Simulation summary

r²SCAN+rVV10 gives trigonal HfSe₃TeW (P3m1, #156) a mean atomic volume of 23.7 Å3/atom.

DFT (PBEsol) predicts that cubic Au₂Si (Fm-3m, #225) has an electronic density of states near the Fermi level (within about 0.2 eV) of 0.360 states/eV per atom and an average v_F of 11.62 10⁵ m/s.